First-principles data

At the a mean-field microkinetic model on r2SCAN+rVV10//rev-vdW-DF2 (worse than guessing on published processes) level, thermal ALD of Mo on Mo(110) from Mo(C6H6)(CO)3, then O2, then NH3 (doses: 10 Pa for 2 s then 100 Pa for 10 s then 100 Pa for 10 s, with 5 s purges) (remark: this model missed its lab check; the model has no sink for the precursor's carbon, so any that stays limits growth; saturation is unsure, as dense layers rebuild the surface; self-limited growth, with solid MoO2 favoured; the precursor alone deposits more if its residues can form a compound) shows a net Mo growth per cycle (400 °C) of 3.5 atoms/nm².